Computed values

formula, system, theory, remark, result
hafnon (HfSiO4), "vacancy on the hafnium sublattice (V_Hf), overall spin moment 1 μB when the defect charge is -1, 0 μB when it is -2", HISS, one charge is never the lowest (negative U); this method missed its lab check, double acceptor level (-1/-2) above E_v 2.22 eV; double acceptor level (-1/-2) below E_c 5.99 eV
bare Mo(110), "S atom (bonded to H and C, and to 2 Mo of the surface) of intact adsorbed MeSH, coverage 0.89 per nm²", PBEsol ΔSCF on r2SCAN+rVV10 geometries, "its lab check passed, but had no case like this; at best metastable, as a reacted form is lower", Fermi-referenced S 2p3/2 XPS binding energy calibrated to a single measured peak 164.10 eV
sphalerite-type CdTe, platinum on the cadmium site (Pt_Cd), DD-RSH-CAM, -, "ZPL energy for hole capture by the -1 charge state 1.16 eV; relaxation energy E_rel (hole capture, initial charge -1) 0.14 eV; mean phonon energy ħω for hole capture at q = -1 18 meV; HR factor S, lower limit (h⁺ capture, charge state -1) 8.0; ΔE_b (classical, nonradiative hole capture, q = -1) 1.83 eV; PL peak position for radiative hole capture by the -1 charge state 1.01 eV"
Si dangling bond (backed by two Ge and one O) with added NH2 near the interface of HfO2/SiO2 on Si0.75Ge0.25(001) strained to Si, "0.4 Å into Si0.75Ge0.25 from interface 4, bottom Si0.75Ge0.25 (001) face / SiO2", HISS, one site in one model; shallow levels aren't counted; a lower structure may be missing, stable charge state across the Si0.75Ge0.25 band gap 0.00 e
cubic diamond (C), "silicon interstitial defect (Si_i), defect charge -1, spin magnetic moment 1 μ_B", PBEsol (partly with r2SCAN force constants) + T-matrix, "not checked against measurements; leaves out scattering by the defect's spin or reorientation; from a small supercell, whose images affect the defect strongly", resonance frequency for phonon scattering 6.4 THz
clean (111) surface of platinum, "tricarbonyl(trimethylenemethane)ruthenium adsorbed on a full inhibitor layer of (dimethylamino)trimethylsilane (bound by SiMe3(NMe2) → SiC5H14N* + ½ H2; 1.8 per nm²), less one molecule per cell,, 1.67 nm² supercell", transition-state theory on optB88-vdW//r2SCAN+rVV10, not checked against measurements; with estimated vibrations, Arrhenius E_des for intact molecular desorption at 250 °C 3.52 eV; log10 of the first-order rate constant for molecular desorption in s⁻¹ at 150 °C -23.1; log10 of the first-order rate constant for molecular desorption in s⁻¹ at 250 °C -15.0; log10 of the first-order rate constant for molecular desorption in s⁻¹ at 350 °C -9.6
amorphous indium gallium zinc oxide with an atomic ratio of In:Ga:Zn = 2:1:1, "Ga atom (neighbours O at 1.79, 1.85, 1.86 and 1.99 Å; nearest metal Zn at 2.88 Å; 2.07 Å from the defect) at an O vacancy (charge +2; the missing O was bonded to 1 In, 1 Ga and 1 Zn; nearest metals Ga at 2.1 Å, Zn at 2.1 Å, In at 2.3 Å, In at 3.7 Å and In at 3.8 Å)", r2SCAN meta-GGA, "not checked against measurements; a learned potential made the glass; without the cell's charged background, about 0.2 eV higher per unit of positive charge; with the core hole its sign may differ", "initial-state Ga 1s core-level binding energy shift relative to the Ga average in the defect-free film 0.79 eV; Ga 1s binding energy shift without final-state effects, relative to the same atom in the absence of the defect 1.09 eV"
the reaction AlH2(CH3)* → AlH2* + CH3* on Al/Ir-terminated IrAl(110), -, optB88-vdW//rev-vdW-DF2, this method puts whole depositions too far uphill; a bond is so stretched that an adsorbate may be little more than its pieces, "reaction energy relative to isolated adsorbed species, without coadsorbate interactions 0.67 eV"
CH3NCH2 adsorbate on Cu(111), -, r2SCAN+rVV10//rev-vdW-DF2, the same calculation in rev-vdW-DF2 missed its lab check on binding energies, "ΔG_ads (harmonic approximation, 200 °C, 10 Pa) 0.25 eV; ΔG_ads (harmonic approximation, 300 °C, 10 Pa) 0.49 eV; ΔG_ads (harmonic approximation, 400 °C, 10 Pa) 0.73 eV"
H-covered 4H-SiC(11-20), "reaction SiH2(g) + H* → SiH3* (insertion in a surface bond) at a surface Si atom, 1.07 nm² cell", ωB97M-V//r2SCAN+rVV10 with a CCSD(T) cluster correction, not checked against measurements, activation barrier relative to the adsorbed state 0.14 eV; energy barrier of the reverse step 1.75 eV
gas-phase electron-impact dissociative ionization BN + e⁻ → N⁺ + B + 2e⁻, parent molecule: boron mononitride, B2GP-PLYP-D3(BJ)//ωB97X-D3(BJ), not checked against measurements, thermochemical threshold E_th(0 K) 18.98 eV
amorphous Si3N4 with surface densities of 4.3 NH2 and 4.3 NH per nm², "reaction N-H* + Hf(MeCp)2Me2 → N-Hf(MeCp)2Me* + CH4 (Hf(MeCp)2Me2 = dimethylbis(methylcyclopentadienyl)hafnium) at a full inhibitor layer of acetylacetone (enol) (bound by Hacac + NH2* → C5H7O2* + NH3; 3.4 per nm²), 1.16 nm² surface unit cell, gas-phase pressure of 10 Pa", transition-state theory on rev-vdW-DF2//r2SCAN+rVV10, "not checked against measurements; from a constrained structure, not a true saddle; its edge-sharing tetrahedra may be unusually reactive; one patch of a glass that a learned potential made; the slab has a lower form; with estimated vibrations", log10 of the rate constant from the adsorbed state in s⁻¹ at 250 °C -70.7
amorphous indium zinc oxide with an atomic In:Zn ratio of 1:1, "O atom (neighbours Zn at 2.14 Å (which has 4 O), In at 2.22 Å (5 O), In at 2.26 Å (6 O), In at 2.28 Å (6 O); 3.08 Å from the defect) at an O vacancy (charge +1; the missing O was bonded to 4 In; nearest metals In at 1.9 Å, In at 2.2 Å, In at 2.7 Å, In at 2.7 Å and Zn at 3.1 Å)", r2SCAN meta-GGA, a learned potential made the glass; it may ionize in a larger cell; this form is never the stable one in HSE06, s-channel spin population in the atom's projector augmented-wave sphere 0.005 electrons; p contribution to the atom's net spin in its projector augmented-wave (PAW) sphere 0.045 electrons
the gas-phase dissociation MnBr(CO)3 → Mn(CO)3 + Br, -, ωB97M-V//ωB97X-D3(BJ), not checked against measurements, BDE at 0 K 3.54 eV
Cu2O(100) with 5.6 bridging OH per nm² (a model of copper's native oxide), "reaction [C2H3O2]* + Ru(tmm)(CO)3 → [C2H3O2]Ru(tmm)(CO)2* + CO (Ru(tmm)(CO)3 = tricarbonyl(trimethylenemethane)ruthenium) at a full inhibitor layer of acetic acid (bound by AcOH + OH* → C2H3O2* + H2O; 5.6 per nm²), 1.43 nm² cell, gas at 10 Pa", transition-state theory on optB88-vdW//r2SCAN+rVV10, not checked against measurements; an unconfirmed saddle; with estimated vibrations, Arrhenius activation energy referenced to the adsorbed state at 250 °C 1.81 eV; log10 of the rate constant from the adsorbed state in s⁻¹ at 250 °C -5.0; log10 of the reverse rate constant in s⁻¹ at 250 °C 6.6; log10 of the reaction probability per surface collision at 250 °C -18.2
fluorinated m-HfO2(-111) slab with 18.3 F atoms per nm² of surface, "N atom (bonded to 2 C, and to Hf of the surface) of intact adsorbed pyridine, adsorbed at an areal density of 0.76/nm²", r2SCAN ΔSCF on r2SCAN+rVV10 geometries, "not checked against measurements; the surface is metastable, as it has a lower form; a bond of the surface opens", core-level N 1s binding-energy shift (relative to N bonded to 2 C in gaseous pyridine) 1.46 eV; initial-state part of the N 1s shift (relative to N bonded to 2 C in gaseous pyridine) 2.90 eV; final-state (screening) part of the N 1s shift (relative to N bonded to 2 C in gaseous pyridine) -1.44 eV
the transition state of the gas-phase reaction MoH2Cp2 + Si(OH)2(OSiH3)2 → MoH(OSi(OH)(OSiH3)2)Cp2 + H2, singlet path; second reactant: a molecular model of a geminal silanol; surface modeled: silica, ωB97X-D3(BJ), -, length of the Mo-H bond being cleaved 2.34 Å; Mo-H Mayer bond order (breaking bond) 0.23; length of the H-O bond being cleaved 1.79 Å; H-O Mayer bond order (breaking bond) 0.00; length of the forming Mo–O bond 2.74 Å; forming-bond Mo-O Mayer BO 0.17
"dissociative (e,2e) reaction of gas-phase ZrI2 leading to neutral ZrI and the I⁺ ion", -, PBE0-D3(BJ)//ωB97X-D3(BJ), "not checked against measurements; includes a large, rough spin-orbit shift; a ground state's spin is unsure", thermochemical threshold E_th(0 K) 14.20 eV
N_Se–V_Se complex with the vacancy across the layer in free-standing monolayer 2H-MoSe2, -, HSE06 hybrid DFT, "such sites, shapes and spins missed their lab check", total spin magnetisation (q = +1) 0.0 μ_B; nearest-neighbor N–Mo distance in charge state +1 1.92 Å; Bader charge of N for the defect in charge state +1 -1.36 e; total spin magnetisation (q = 0) 1 μ_B; nearest-neighbor N–Mo distance in charge state 0 1.93 Å; Bader charge of N for the defect in charge state 0 -1.34 e
[Co(C3H6NO2)(H2O)4]⁺(aq), "octahedral, quartet, ligand bound by 1 amine N and 1 carboxyl O; ligand, in any protonation state: β-alaninate", ωB97M-V/SMD//B3LYP-D4 with no outer waters, -, IAO charge on Co 1.40 e; intrinsic atomic orbital charge on the β-alaninate ligand -0.73 e; ⟨q_IAO⟩ of the H₂O ligands 0.08 e; charge of the most positive hydrogen atom in the intrinsic atomic orbital basis 0.433 e; spin population at the Co center 2.78
N3≡Ga• dangling bond near the SiO2/GaN polar-face interfaces, "0.7 Å into the GaN from interface 1, the Ga face, (0001), of GaN against SiO2, total charge 0, reaction: Ga-H + H2O → Ga-OH + H2", HSE06 hybrid DFT, one path at one site in one model; the molecule starts bonded to another atom; an end point may not be fully relaxed; the path dips below its end; not checked against measurements, energy of the final state relative to the initial state 2.28 eV
amorphous In-Ga-Zn oxide (In:Ga:Zn = 3:1:2), "Zn atom (bonded to 5 O; to 4 O without the defect; 2.76 Å from the defect) at an O vacancy (charge +2; the missing O was bonded to 3 In and 1 Zn; nearest metals In at 2.4 Å, In at 2.5 Å, In at 2.6 Å, Zn at 2.8 Å and In at 3.5 Å)", HSE06 on r2SCAN geometries, such values missed their lab check; a learned potential made the glass, ⁶⁷Zn C_Q -22.3 MHz
heavily doped Si (Fd-3m) with B substituting for 0.781% of the host atoms (3.9×10²⁰ cm⁻³), "periodically repeated neutral dopants, lattice constants fixed at the undoped r2SCAN values", r2SCAN meta-GGA, not checked against measurements, Δ(E_V − E_F) due to SOC for the undoped host with rigid bands at the same hole concentration p 0.015 eV
F occupying the oxygen site in underdense a-InGaZnO4 (ρ = 5.53 g cm⁻³), O site originally coordinated by two Zn at 1.84 and 1.87 Å and one In at 2.11 Å, HSE06 hybrid DFT, "a learned potential made the glass; not checked against measurements; one site in one model; may include the glass's own relaxation; the ion has left its site, so it's more like an interstitial near a neutral vacancy; includes a lasting rearrangement of the glass", transition level (+1/-1) below E_c -0.60 eV